Computed values

formula & symmetry & system & functional & remark & result \\
\hline
FeB-type MnB & - & (001)-oriented surface, 6.1-Å-thick slab & DFT (LDA) & - & DOS within ~0.2 eV of E$_F$ 0.749 states/eV per atom; spin polarization near E$_F$ 24.02 %; highest spin moment of any atom 2.712 μ_B \\
B31 MnP & - & (100)-oriented surface, 10.4-Å-thick slab & DFT-PBE & - & surface energy per unit area 2.4 J/m^2 \\
ordered PtGe$_{0.25}$Si$_{0.75}$ & No. 11 & Ag on the Pt site (Ag$_{Pt}$) (next to 2 Ge, 4 Pt and 4 Si), 6.25% Ag-doped & DFT-PBE & - & DOS within ~0.4 eV of E$_F$ 0.281 states/eV per atom \\
C1 N2 Nb2 Ta1 & No. 156 & Pb on the Nb site (Pb$_{Nb}$) (next to 3 C and 3 N), site fraction 1/8 & revTPSS & doubtful: it includes the strain energy of another functional's geometry & substitution energy 6.3 eV \\